Relaxed structures from a DFT study of an N vacancy near the interface of SiO2 on GaN(1-100)

They can include metastable forms and reference structures, such as a clean host or a free molecule. Learned potentials proposed many of the starting structures, and made any amorphous part.

A periodic cell (Ga80H4N79O70Si35, charge +2, net moment 1 μB), relaxed in HSE06:
268
Lattice="12.7344 0 0 0 10.3688 0 -0.7418 0.9081 25.2844" pbc="T T T"
N 10.893 4.697 0.416
Ga 10.902 2.726 0.577
N 4.571 4.831 0.631
Ga 10.932 7.936 0.626
Ga 1.393 8.045 0.582
N 10.851 9.886 0.642
N 1.462 10.032 0.599
Ga 1.405 2.794 0.669
N 7.711 4.605 0.697
N 1.395 4.746 0.662
Ga 7.728 8.017 0.672
Ga 4.593 2.877 0.79
Ga 4.552 8.055 0.786
N 4.619 10.007 0.826
Ga 7.726 2.693 0.925
N 7.695 9.982 0.902
Ga 12.477 5.424 1.437
Ga 12.518 0.241 1.463
Ga 9.334 5.356 1.516
N 12.511 2.188 1.568
Ga 6.169 5.422 1.634
Ga 2.969 5.476 1.573
N 9.34 7.307 1.607
N 12.548 7.375 1.581
Ga 9.344 0.213 1.699
Ga 2.986 0.282 1.672
N 2.979 2.231 1.68
N 9.402 2.154 1.718
N 2.915 7.418 1.667
N 6.157 7.367 1.683
Ga 6.145 0.266 1.824
N 6.111 2.203 1.831
N 12.504 4.791 3.342
Ga 12.51 2.826 3.391
N 2.969 4.814 3.432
N 9.344 4.778 3.412
Ga 9.319 7.976 3.413
Ga 12.53 8.021 3.387
N 12.526 9.977 3.368
Ga 9.36 2.825 3.5
Ga 2.974 2.856 3.486
N 6.151 4.805 3.492
Ga 2.96 8.031 3.469
Ga 6.154 8.002 3.506
N 9.35 9.929 3.519
N 2.964 9.984 3.498
Ga 6.148 2.854 3.594
N 6.146 9.95 3.609
Ga 10.962 0.241 4.339
Ga 1.35 0.264 4.335
Ga 1.35 5.421 4.308
Ga 10.94 5.409 4.31
Ga 7.765 0.234 4.441
Ga 4.541 0.254 4.448
N 1.355 2.212 4.373
N 7.774 2.191 4.447
N 10.959 2.188 4.401
Ga 4.548 5.443 4.39
Ga 7.764 5.422 4.378
N 1.343 7.379 4.406
N 4.534 7.391 4.428
N 7.763 7.371 4.42
N 10.955 7.365 4.361
N 4.535 2.207 4.458
Ga 10.776 8.082 6.096
Ga 1.38 2.807 6.203
Ga 10.922 2.801 6.22
N 1.372 4.799 6.182
N 4.556 4.805 6.238
N 7.764 4.795 6.231
N 10.927 4.793 6.186
Ga 7.729 8.018 6.246
Ga 1.51 8.083 6.153
N 1.366 9.985 6.213
N 10.951 9.974 6.218
Ga 4.559 2.848 6.266
Ga 7.758 2.838 6.262
Ga 4.567 8.027 6.256
N 4.543 9.972 6.274
N 7.76 9.965 6.274
Ga 12.516 5.193 7.132
Ga 2.963 5.429 7.144
Ga 2.968 0.258 7.177
N 2.952 2.206 7.151
N 6.162 2.204 7.166
N 9.353 2.203 7.185
N 12.518 2.201 7.158
Ga 6.164 5.426 7.155
Ga 9.344 5.416 7.159
N 2.933 7.389 7.21
N 6.146 7.38 7.175
N 9.378 7.377 7.162
Ga -0.207 10.605 7.159
Ga 6.15 10.617 7.165
Ga 9.341 10.623 7.17
Ga -0.222 2.817 9.004
Ga 2.971 2.847 8.979
Ga 6.168 2.848 8.999
Ga 9.337 2.845 9.03
N -0.217 4.818 8.989
N 2.956 4.807 8.971
N 6.174 4.801 8.993
N 9.36 4.798 8.997
Ga 6.149 8.025 9.017
Ga 9.37 8.038 8.999
N -0.198 9.979 8.999
N 2.959 9.983 8.996
N 6.149 9.973 8.983
N 9.358 9.984 8.991
Ga 2.972 8.046 9.075
Ga -0.153 8.119 9.354
N 1.374 2.195 9.87
N 4.568 2.194 9.87
N 10.934 2.216 9.948
Ga 4.567 5.446 9.887
Ga 7.767 5.412 9.949
Ga 1.39 5.455 9.925
N 7.777 7.367 9.86
Ga 4.564 10.604 9.923
Ga 7.732 10.634 9.887
Ga 10.924 10.633 9.934
N 7.744 2.22 9.953
Ga 10.92 5.412 9.97
N 4.554 7.398 9.98
N 10.957 7.374 9.961
Ga 1.412 10.611 9.966
N 1.429 7.402 10.107
Ga 1.379 2.88 11.664
Ga 4.558 2.851 11.681
N 1.361 4.84 11.721
N 4.561 4.808 11.68
Ga 7.772 8.041 11.657
N 4.533 9.963 11.731
N 7.725 9.984 11.675
N 10.951 9.957 11.73
Ga 7.712 2.839 11.828
Ga 10.943 2.858 11.805
N 7.79 4.781 11.798
N 10.91 4.806 11.807
Ga 10.947 8.011 11.837
N 1.383 9.934 11.768
Ga 4.581 8.031 11.861
Ga 1.441 8.03 12.121
N 2.953 2.229 12.522
N -0.163 2.152 12.618
N 9.339 2.152 12.647
N 6.252 7.334 12.607
Ga 9.32 10.59 12.61
N 6.093 2.142 12.724
Ga 2.991 5.412 12.669
Ga 6.147 5.38 12.664
N 9.314 7.422 12.659
Ga -0.202 10.559 12.715
Ga 2.971 10.626 12.735
Ga 6.137 10.551 12.679
Ga -0.21 5.372 12.771
Ga 9.336 5.439 12.834
N -0.24 7.326 12.925
N 3.104 7.371 13.113
H 9.365 2.422 13.631
Si 2.895 2.86 14.175
O 2.875 4.443 14.157
O 5.983 4.403 14.176
O 6.095 9.53 14.183
O 9.157 9.773 14.192
H 2.879 10.259 14.208
Si 0.038 2.759 14.264
Si 5.759 2.835 14.342
O -0.181 4.338 14.254
Si 6.37 7.962 14.262
Si 9.21 8.183 14.275
O -0.217 9.609 14.268
Si 12.15 8.08 14.547
O 9.471 5.035 14.593
O 1.509 2.288 14.777
O 4.274 2.346 14.813
O 5.211 7.061 14.929
Si 3.641 7.48 14.917
O 7.825 7.595 14.892
O 10.603 7.76 14.941
O 11.646 1.921 15.05
O 6.67 2.147 15.438
O 3.71 8.917 15.688
O 0.162 7.383 15.775
O 2.847 6.446 15.85
Si 9.359 4.707 16.171
O 7.898 4.129 16.495
Si 11.362 2.286 16.602
O 10.385 3.537 16.588
Si 7.272 2.699 16.834
O 8.249 1.477 17.14
O 0.033 2.706 17.256
O 9.609 5.874 17.25
Si 3.901 9.166 17.303
O 10.77 1.021 17.397
Si 0.097 7.585 17.403
Si 2.786 6.411 17.489
O 0.399 9.16 17.59
O 2.79 10.29 17.645
O 1.247 6.583 17.942
O 3.633 7.706 17.962
O 5.285 9.63 18.016
O 6.304 2.958 18.077
Si 9.36 1.067 18.194
O 3.424 5.093 18.154
O 11.476 7.284 18.195
Si 1.441 9.989 18.489
Si 10.113 6.538 18.631
Si 0.436 2.504 18.808
O 9.029 10.014 18.794
O 0.819 0.968 19.07
O 1.645 3.469 19.107
O 8.935 7.508 19.144
O 9.42 2.224 19.323
Si 3.105 4.021 19.338
O 4.153 2.808 19.379
Si 5.735 2.561 19.526
Si 5.632 9.852 19.613
O 11.95 2.935 19.75
O 1.846 9.008 19.68
O 6.043 1.023 19.85
Si 8.551 8.899 19.84
O 10.431 5.597 19.933
O 6.941 8.986 20.054
Si 10.601 2.388 20.42
O 4.317 9.563 20.533
O 6.379 3.422 20.744
O 3.133 4.676 20.805
Si 2.922 8.778 20.839
O 3.311 7.235 20.924
O 10.902 0.912 20.968
O 8.164 5.325 21.161
O 5.481 5.829 21.233
O 9.423 9.1 21.209
Si 9.762 5.068 21.315
O 10.091 3.49 21.479
Si 6.689 4.79 21.536
Si 3.881 5.885 21.52
O 12.057 8.979 21.774
Si 10.714 9.906 21.783
O 2.064 9.155 22.147
O 10.338 5.747 22.709
Si 0.582 9.281 22.778
O 3.491 5.782 23.105
O 0.307 10.864 23.12
O 6.705 4.686 23.167
O 10.523 10.405 23.309
O 8.211 11.034 23.831
O 2.627 0.886 23.851
O 5.425 11.06 23.893
O 8.271 6.619 23.973
Si 9.877 6.457 24.088
O 0.551 8.421 24.147
Si 1.094 1.286 24.247
Si 6.899 5.858 24.243
O 5.629 6.825 24.155
Si 9.746 1.027 24.27
O 10.094 2.587 24.366
O 0.785 2.845 24.364
Si 4.036 6.614 24.357
O 10.461 7.903 24.375
H 7.032 8.736 24.445
Si 6.858 1.164 24.535
Si 4.03 1.297 24.492
O 4.079 2.887 24.545
O 3.462 8.085 24.527
O 6.949 2.734 24.656
H 0.688 5.988 24.98

A periodic cell (Ga80H4N79O70Si35, charge +1), relaxed in HSE06:
268
Lattice="12.7344 0 0 0 10.3688 0 -0.7418 0.9081 25.2844" pbc="T T T"
N 10.893 4.699 0.421
Ga 10.903 2.726 0.592
N 4.571 4.833 0.638
Ga 10.931 7.935 0.648
Ga 1.393 8.044 0.6
N 1.461 10.033 0.609
Ga 1.404 2.793 0.686
N 7.712 4.607 0.704
N 1.396 4.746 0.673
Ga 7.733 8.016 0.697
N 10.851 9.887 0.651
Ga 4.591 2.876 0.806
Ga 4.548 8.053 0.809
N 4.618 10.007 0.838
Ga 7.729 2.694 0.94
N 7.696 9.984 0.913
Ga 12.518 0.238 1.487
Ga 9.336 5.359 1.536
Ga 12.48 5.422 1.459
N 12.51 2.187 1.577
Ga 6.169 5.422 1.649
Ga 2.968 5.478 1.592
N 9.343 7.309 1.629
N 12.549 7.374 1.59
Ga 9.346 0.211 1.718
Ga 2.983 0.28 1.692
N 2.979 2.23 1.691
N 9.403 2.154 1.727
N 2.913 7.419 1.685
N 6.157 7.366 1.694
Ga 6.145 0.266 1.838
N 6.112 2.204 1.838
N 12.505 4.785 3.349
Ga 12.51 2.821 3.409
N 2.968 4.81 3.44
N 9.347 4.775 3.42
Ga 12.532 8.012 3.409
N 12.526 9.973 3.377
Ga 9.367 2.821 3.516
Ga 2.968 2.852 3.503
N 6.152 4.803 3.498
Ga 2.941 8.027 3.505
Ga 6.155 7.999 3.523
Ga 9.339 7.974 3.453
N 9.352 9.929 3.529
N 2.961 9.982 3.509
Ga 6.148 2.853 3.606
N 6.147 9.948 3.616
Ga 1.349 5.427 4.325
Ga 10.944 5.415 4.328
Ga 1.349 0.248 4.367
Ga 10.964 0.226 4.369
N 1.354 2.206 4.386
N 10.961 2.183 4.415
Ga 4.547 5.442 4.399
Ga 7.767 5.421 4.387
N 1.34 7.379 4.427
N 4.534 7.388 4.431
N 7.764 7.367 4.425
N 10.961 7.367 4.383
Ga 4.539 0.25 4.458
Ga 7.768 0.23 4.45
N 4.536 2.204 4.462
N 7.775 2.189 4.45
Ga 1.363 2.836 6.216
Ga 10.94 2.831 6.233
N 1.36 4.811 6.193
N 4.556 4.8 6.242
N 7.765 4.79 6.234
N 10.943 4.807 6.198
Ga 1.353 8.012 6.25
Ga 10.93 8.017 6.191
N 1.355 9.959 6.223
N 10.961 9.952 6.228
Ga 4.553 2.843 6.272
Ga 7.765 2.833 6.268
Ga 4.542 8.022 6.263
Ga 7.754 8.015 6.252
N 4.541 9.97 6.278
N 7.763 9.963 6.278
N 2.945 2.199 7.146
Ga 2.957 5.433 7.141
Ga 12.52 5.414 7.132
N 6.163 2.199 7.164
N 9.362 2.198 7.18
N 12.518 2.2 7.156
Ga 6.165 5.428 7.151
Ga 9.353 5.42 7.156
N 2.924 7.388 7.205
N 6.146 7.381 7.167
N 9.391 7.376 7.157
Ga -0.206 10.617 7.156
Ga 2.949 10.61 7.166
Ga 6.15 10.61 7.162
Ga 9.36 10.61 7.159
Ga -0.221 2.845 8.979
Ga 2.965 2.839 8.97
Ga 6.168 2.844 8.992
Ga 9.343 2.838 9.021
N -0.217 4.828 8.973
N 2.957 4.799 8.969
N 6.174 4.798 8.99
N 9.358 4.79 8.994
Ga 6.147 8.02 9.006
Ga 9.372 8.029 8.987
N -0.2 9.965 8.984
N 2.957 9.977 8.992
N 6.148 9.969 8.982
N 9.359 9.98 8.988
Ga 2.966 8.036 9.061
Ga -0.159 8.054 9.161
N 1.367 2.189 9.858
N 4.567 2.19 9.864
N 7.745 2.216 9.948
N 10.941 2.212 9.935
Ga 4.564 5.442 9.877
Ga 7.77 5.409 9.938
Ga 1.383 5.456 9.91
N 7.774 7.364 9.853
N 10.964 7.373 9.939
Ga 1.394 10.596 9.945
Ga 4.558 10.599 9.91
Ga 7.737 10.63 9.875
Ga 10.94 10.622 9.914
Ga 10.926 5.414 9.954
N 4.552 7.394 9.974
N 1.412 7.403 10.079
Ga 1.378 2.876 11.644
Ga 7.775 8.039 11.643
Ga 4.557 2.849 11.668
N 1.362 4.838 11.711
N 4.563 4.806 11.674
N 4.535 9.962 11.724
N 7.726 9.983 11.668
N 10.954 9.958 11.719
Ga 7.715 2.837 11.816
Ga 10.945 2.854 11.783
N 7.791 4.779 11.793
N 10.911 4.803 11.797
Ga 4.58 8.028 11.846
Ga 10.962 8.012 11.79
N 1.386 9.935 11.757
Ga 1.426 8.024 12.058
N 2.951 2.229 12.514
N -0.162 2.151 12.611
N 9.342 2.15 12.635
N 6.254 7.335 12.599
N 9.325 7.424 12.639
Ga 9.326 10.587 12.591
N 6.095 2.142 12.719
Ga 2.989 5.412 12.655
Ga 6.149 5.379 12.652
Ga 6.138 10.549 12.665
Ga -0.2 10.554 12.697
Ga 2.968 10.621 12.719
Ga -0.21 5.372 12.753
Ga 9.342 5.442 12.816
N -0.238 7.327 12.907
N 3.103 7.371 13.1
H 9.371 2.419 13.619
O 2.878 4.446 14.148
Si 0.039 2.763 14.248
Si 2.894 2.862 14.161
O -0.183 4.341 14.244
O 5.986 4.405 14.171
Si 6.375 7.965 14.248
O 6.098 9.533 14.177
O 9.164 9.774 14.18
H 2.883 10.271 14.197
Si 5.758 2.838 14.33
Si 9.218 8.182 14.252
O -0.221 9.612 14.259
Si 12.151 8.08 14.521
O 9.462 5.045 14.587
O 1.509 2.296 14.773
O 4.273 2.351 14.807
O 5.213 7.071 14.926
Si 3.64 7.483 14.894
O 7.831 7.599 14.876
O 10.606 7.756 14.928
O 11.651 1.93 15.049
O 6.665 2.155 15.438
O 3.704 8.916 15.681
O 2.853 6.448 15.839
O 0.162 7.388 15.76
Si 9.354 4.718 16.161
O 7.893 4.141 16.497
Si 11.362 2.301 16.595
O 10.379 3.546 16.582
Si 7.264 2.712 16.829
O 8.241 1.492 17.148
O 0.027 2.724 17.261
O 9.604 5.879 17.251
Si 3.899 9.164 17.292
O 10.767 1.038 17.396
Si 0.097 7.586 17.384
Si 2.787 6.413 17.474
O 0.4 9.159 17.585
O 2.791 10.289 17.642
O 1.246 6.584 17.927
O 3.631 7.706 17.957
O 5.283 9.63 18.01
O 6.294 2.972 18.073
O 3.419 5.095 18.148
Si 9.36 1.084 18.195
O 11.48 7.283 18.185
Si 1.441 9.988 18.484
Si 10.113 6.545 18.627
Si 0.435 2.507 18.808
O 9.031 10.031 18.798
O 0.815 0.968 19.058
O 1.648 3.466 19.113
O 8.94 7.523 19.139
O 9.423 2.239 19.326
Si 3.103 4.033 19.34
O 4.155 2.823 19.393
Si 5.737 2.572 19.525
Si 5.631 9.86 19.605
O 1.847 9.011 19.679
O 6.043 1.031 19.837
O 11.955 2.938 19.758
Si 8.554 8.912 19.839
O 10.429 5.612 19.935
O 6.942 8.997 20.048
Si 10.602 2.398 20.426
O 4.315 9.578 20.528
O 6.39 3.427 20.743
O 3.121 4.698 20.803
Si 2.922 8.79 20.841
O 3.323 7.252 20.932
O 10.897 0.92 20.97
O 8.165 5.333 21.164
O 5.479 5.826 21.235
O 9.424 9.109 21.209
Si 9.764 5.083 21.321
O 10.095 3.504 21.48
Si 6.691 4.793 21.544
Si 3.88 5.895 21.529
O 12.057 8.991 21.781
Si 10.713 9.915 21.792
O 2.061 9.167 22.146
O 10.342 5.761 22.713
Si 0.582 9.293 22.789
O 3.487 5.792 23.111
O 0.309 10.875 23.128
O 6.705 4.684 23.171
O 10.52 10.416 23.313
O 8.209 11.038 23.84
O 2.626 0.888 23.86
O 5.425 11.065 23.904
O 8.271 6.611 23.968
Si 9.876 6.461 24.102
O 5.628 6.82 24.152
O 0.554 8.432 24.154
Si 9.743 1.03 24.286
Si 1.094 1.289 24.265
Si 6.899 5.855 24.254
O 10.09 2.591 24.374
O 0.787 2.849 24.375
Si 4.037 6.617 24.37
O 10.449 7.912 24.383
Si 4.029 1.297 24.509
O 3.468 8.09 24.538
H 7.039 8.729 24.469
Si 6.857 1.166 24.55
O 4.075 2.889 24.556
O 6.948 2.736 24.667
H 0.688 5.988 24.992

A periodic cell (Ga80H4N79O70Si35, net moment 1 μB), relaxed in HSE06:
268
Lattice="12.7344 0 0 0 10.3688 0 -0.7418 0.9081 25.2844" pbc="T T T"
N 10.882 4.691 0.42
Ga 10.893 2.716 0.598
N 4.555 4.825 0.644
Ga 1.38 8.036 0.614
N 1.45 10.027 0.614
Ga 1.392 2.785 0.701
N 7.695 4.598 0.701
N 1.384 4.738 0.679
Ga 10.921 7.923 0.662
Ga 7.712 8.008 0.692
N 10.841 9.877 0.654
Ga 4.577 2.868 0.817
Ga 4.527 8.045 0.829
N 4.604 10 0.844
Ga 7.715 2.684 0.941
N 7.682 9.977 0.914
Ga 12.507 0.226 1.506
Ga 9.319 5.349 1.537
Ga 12.47 5.411 1.474
N 12.497 2.176 1.581
Ga 2.951 5.472 1.61
N 9.317 7.298 1.611
N 12.541 7.364 1.597
Ga 9.334 0.2 1.725
Ga 2.971 0.272 1.708
N 9.389 2.142 1.722
N 2.967 2.223 1.7
Ga 6.154 5.414 1.658
N 2.893 7.415 1.706
N 6.141 7.357 1.695
Ga 6.133 0.257 1.846
N 6.1 2.195 1.839
Ga 12.497 2.804 3.421
N 9.322 4.75 3.403
N 12.493 4.769 3.352
Ga 9.32 7.957 3.446
Ga 12.523 7.991 3.435
N 12.522 9.954 3.381
Ga 2.95 2.848 3.516
Ga 9.358 2.798 3.518
N 2.95 4.807 3.45
N 6.133 4.791 3.498
Ga 2.91 8.019 3.544
Ga 6.139 7.988 3.53
N 9.338 9.913 3.527
N 2.951 9.975 3.517
Ga 6.136 2.842 3.611
N 6.135 9.938 3.619
Ga 10.918 5.393 4.318
N 10.924 7.34 4.336
Ga 1.338 0.236 4.387
Ga 10.957 0.18 4.389
N 10.947 2.141 4.406
N 1.342 2.198 4.392
N 7.762 2.172 4.447
Ga 1.33 5.434 4.352
Ga 4.531 5.436 4.408
Ga 7.753 5.405 4.387
N 4.523 7.381 4.436
N 7.747 7.35 4.418
Ga 4.528 0.241 4.467
Ga 7.76 0.214 4.455
N 4.524 2.196 4.463
N 1.319 7.386 4.49
Ga 1.343 2.843 6.225
Ga 10.921 2.799 6.224
N 10.883 4.74 6.161
N 1.334 4.813 6.204
N 4.544 4.791 6.244
N 7.743 4.77 6.228
Ga 10.986 7.89 6.202
N 10.974 9.884 6.235
N 1.357 9.971 6.232
Ga 4.544 2.838 6.277
Ga 7.761 2.814 6.27
Ga 4.541 8.015 6.273
Ga 7.758 7.999 6.251
N 7.76 9.948 6.277
N 4.54 9.966 6.284
Ga 1.313 8.015 6.384
N 2.937 2.202 7.148
N 12.504 2.191 7.149
Ga 2.939 5.432 7.144
Ga 6.155 5.423 7.149
Ga 9.336 5.403 7.143
Ga 12.442 5.491 7.067
N 9.368 7.355 7.148
N 6.155 2.191 7.164
N 9.35 2.162 7.18
N 2.961 7.379 7.223
N 6.15 7.375 7.166
Ga -0.21 10.606 7.169
Ga 2.944 10.612 7.173
Ga 6.152 10.602 7.163
Ga 9.374 10.568 7.154
N -0.212 4.853 8.931
Ga 2.967 2.849 8.969
Ga 6.172 2.843 8.99
Ga 9.349 2.835 9.012
Ga -0.22 2.868 8.958
N 2.963 4.803 8.974
N 6.179 4.797 8.99
N 9.364 4.787 8.987
Ga 6.167 8.017 9.003
Ga 9.409 8.02 8.973
Ga -0.041 8.066 9.041
N -0.192 10.012 9.01
N 2.966 9.983 9.001
N 6.157 9.968 8.984
N 9.369 9.973 8.992
Ga 2.98 8.035 9.075
N 7.798 7.365 9.85
N 1.368 2.21 9.853
N 4.572 2.193 9.864
N 7.748 2.216 9.946
N 10.945 2.227 9.929
Ga 7.782 5.412 9.927
Ga 10.948 5.44 9.922
Ga 1.38 5.476 9.898
Ga 4.569 5.45 9.873
N 11.028 7.396 9.894
Ga 1.396 10.614 9.948
Ga 4.565 10.601 9.909
Ga 7.75 10.628 9.868
Ga 10.955 10.631 9.91
N 4.581 7.399 9.981
N 1.469 7.409 10.145
Ga 1.382 2.888 11.635
Ga 7.795 8.044 11.634
Ga 4.563 2.857 11.663
N 1.367 4.843 11.705
N 4.573 4.814 11.674
Ga 10.996 8.021 11.742
N 4.546 9.969 11.728
N 7.736 9.989 11.667
N 10.964 9.969 11.718
Ga 7.724 2.843 11.807
Ga 10.952 2.871 11.765
N 7.801 4.786 11.789
N 10.923 4.821 11.779
Ga 4.596 8.034 11.845
N 1.401 9.954 11.768
Ga 1.448 8.033 12.046
N 2.958 2.242 12.511
N -0.159 2.164 12.606
N 9.352 2.16 12.628
Ga 2.993 5.426 12.643
Ga 6.161 5.386 12.644
N 6.273 7.342 12.601
N 9.354 7.436 12.623
Ga 9.341 10.594 12.582
N 6.102 2.149 12.719
Ga -0.2 5.387 12.738
Ga -0.191 10.563 12.691
Ga 2.978 10.632 12.721
Ga 6.15 10.554 12.661
Ga 9.36 5.455 12.797
N -0.223 7.34 12.901
N 3.131 7.379 13.117
H 9.382 2.431 13.611
O 2.883 4.462 14.141
Si 0.043 2.78 14.235
Si 2.898 2.878 14.151
O -0.185 4.357 14.237
O 5.999 4.415 14.17
Si 6.399 7.973 14.245
Si 9.244 8.191 14.233
O 6.119 9.542 14.18
O 9.183 9.783 14.175
H 2.913 10.298 14.204
Si 5.762 2.848 14.323
O -0.215 9.626 14.262
Si 12.165 8.089 14.505
O 9.472 5.05 14.577
O 1.513 2.318 14.771
O 4.276 2.372 14.808
O 5.244 7.086 14.944
Si 3.667 7.483 14.889
O 7.859 7.607 14.866
O 10.623 7.762 14.926
O 11.661 1.946 15.048
O 6.662 2.164 15.44
O 0.178 7.397 15.749
O 3.714 8.916 15.686
O 2.882 6.45 15.843
Si 9.364 4.728 16.148
O 7.904 4.15 16.492
Si 11.371 2.313 16.59
O 10.389 3.561 16.586
Si 7.271 2.723 16.822
O 8.249 1.505 17.144
O 9.607 5.887 17.245
O 0.031 2.731 17.27
Si 3.908 9.165 17.292
O 10.775 1.048 17.391
Si 0.108 7.588 17.368
Si 2.8 6.419 17.472
O 0.409 9.161 17.584
O 2.801 10.291 17.649
O 1.257 6.588 17.918
O 3.64 7.711 17.968
O 5.291 9.634 18.012
O 6.309 2.982 18.076
Si 9.368 1.1 18.189
O 3.428 5.101 18.155
O 11.492 7.283 18.176
Si 1.449 9.987 18.484
Si 10.12 6.555 18.616
Si 0.442 2.506 18.812
O 9.032 10.052 18.803
O 0.82 0.966 19.06
O 1.662 3.458 19.111
O 8.95 7.541 19.123
O 9.438 2.257 19.318
Si 3.11 4.038 19.343
O 4.168 2.834 19.399
Si 5.75 2.578 19.525
Si 5.634 9.864 19.606
O 1.851 9.01 19.68
O 6.049 1.035 19.836
O 11.971 2.939 19.774
Si 8.56 8.923 19.834
O 10.428 5.627 19.932
O 6.947 9.001 20.047
Si 10.607 2.408 20.429
O 4.318 9.582 20.529
O 6.404 3.427 20.744
O 3.113 4.704 20.805
Si 2.924 8.795 20.846
O 3.329 7.258 20.944
O 10.888 0.928 20.973
O 8.162 5.345 21.155
O 5.473 5.819 21.239
O 9.428 9.111 21.204
Si 9.761 5.097 21.319
O 10.095 3.518 21.475
Si 6.694 4.795 21.546
Si 3.876 5.896 21.54
O 12.057 8.999 21.78
Si 10.711 9.921 21.796
O 2.058 9.175 22.145
O 10.332 5.77 22.712
Si 0.579 9.3 22.796
O 3.472 5.789 23.116
O 0.301 10.88 23.131
O 6.713 4.68 23.169
O 10.51 10.415 23.314
O 8.197 11.031 23.843
O 2.614 0.884 23.865
O 5.41 11.061 23.905
O 8.259 6.612 23.969
Si 9.865 6.46 24.111
O 5.612 6.805 24.142
O 0.552 8.438 24.157
Si 9.731 1.022 24.296
Si 1.084 1.286 24.279
Si 6.889 5.851 24.258
O 10.077 2.583 24.374
O 0.779 2.847 24.383
Si 4.022 6.61 24.383
O 10.44 7.911 24.386
Si 4.015 1.291 24.519
H 6.99 8.734 24.46
Si 6.844 1.158 24.555
O 4.06 2.883 24.562
O 3.455 8.083 24.55
O 6.93 2.729 24.664
H 0.678 5.979 24.998
